{"formula": "FeS", "sg": "P63/mmc", "xc": "PBEsol+DMFT", "largest lasting moment of a d shell in the paramagnet [μB]": 0.694, "largest instantaneous moment of a d shell [μB]": 1.826, "mass enhancement of the quasiparticles": 1.830}
{"formula": "triclinic YLu3S8", "sg": "P1", "xc": "DFT-r2SCAN", "bulk modulus [GPa]": 79}
{"formula": "orthorhombic Ti2WPd3Ge3", "sg": "Amm2", "xc": "DFT (LDA)", "density of states within about 0.2 eV of the Fermi level [states/eV per atom]": 0.758}
{"formula": "rhombohedral CaPtCu2", "sg": "R3m", "case": "lattice fixed to that of CaNiCu2", "xc": "DFT-r2SCAN", "mean distance to the nearest neighbour [Å]": 2.512, "mean distance from the Pt site to its 7 nearest neighbours [Å]": 2.565}